formula	case	functional	entropy minus the summed entropies of the isolated reactants, all at 1 bar and 298 K [J/(mol K)]	Σq_Hirshfeld (atoms of reactant 1) [e]
reactant complex of the gas-phase oxidative addition Ir(C2H4)Cp + HBr → IrH(C2H4)CpBr	singlet state	ωB97X-D3(BJ)	-141.3	-0.21